Simulation summary

Formula	Symmetry	System	Theory	Remark	Result
reaction Ta(NH3)Cp(CO)* → TaCp(CO)* + NH3* on N-terminated ε-TaN(10-11)	-	-	RPBE//rev-vdW-DF2	this method puts whole depositions too far uphill	reaction energy for separately adsorbed reactants and products -1.57 eV
amorphous In-Ga-Zn oxide (In:Ga:Zn = 2:1:2)	-	In atom (bonded to 6 O; to 7 O without the defect; 3.26 Å from the defect) at interstitial H (charge +1; as a hydroxyl; nearest metals Ga at 2.3 Å, Ga at 2.5 Å, Zn at 2.7 Å, Ga at 3.3 Å and In at 3.3 Å)	LAK on r2SCAN geometries	such values missed their lab check, which had only other elements; a learned potential made the glass; includes a lasting rearrangement of the glass; the sign means little, as η is near 1	¹¹⁵In quadrupole coupling C_Q (eQV_zz/h) 130 MHz
rutile tin dioxide	P4_2/mnm, tetragonal	Al(Sn), in its lowest form at each charge	HSE06	not checked against measurements	charge-state +1 relaxation volume, Fermi level pinned to the valence band edge -5.1 Å^3; relaxation volume of the defect with charge +1, electron chemical potential at the CBM 3.7 Å^3
C	Fd-3m	vacancy of C, charge -2, spin 1, about C3v symmetry, nucleus: C with 4 C at 1.49 to 1.55 Å, 1.49 Å from the atom with the most spin, mean of 3 alike	PBEsol on HSE06 geometries	not a gapped ground state in this method	isotropic HFCC for ¹³C -5.84 MHz; dipolar ¹³C hyperfine coupling constant T (A∥ = a_iso + 2T) 0.73 MHz; spin density integrated over the atom's Voronoi cell 0.003 electrons
hafnium nitride (HfN)	Fm-3m, cubic	Ag(i)	optB86b-vdW on r2SCAN geometries	not checked against measurements; it pushes an atom of N off its site	dissolution energy of Ag, referenced to bulk Ag 10.76 eV
dissociation of CFClBr2 into CFClBr and Br in the gas phase	-	-	ωB97M-V//ωB97X-D3(BJ)	not checked against measurements	energy required to break the bond at T = 0 K 2.48 eV
the gas-phase reaction AlH2(OtBu) → AlH2(OH) + Me2C=CH2	-	-	transition-state theory on ωB97M(2)//PBE0-D3(BJ)	not checked against measurements	log10 of the first-order rate coefficient at the high-pressure limit, in s⁻¹, at 200 °C -14.0; log10 of the first-order rate coefficient at the high-pressure limit, in s⁻¹, at 300 °C -9.1; log10 of the first-order rate coefficient at the high-pressure limit, in s⁻¹, at 400 °C -5.6
Pd2Si	P-62m	randomly placed interstitial O atoms, 3.2 per 100 lattice sites	PBEsol	many defects may have changed form on relaxing; a cell changed shape, which a film might not allow	minimum interatomic distance r_min for O-O pairs 3.18 angstrom; shortest O–Si distance 1.70 angstrom; shortest O–Pd distance 2.22 angstrom; minimum interatomic distance r_min for Si-Si pairs 2.91 angstrom; shortest Si–Pd distance 2.31 angstrom; minimum interatomic distance r_min for Pd-Pd pairs 2.64 angstrom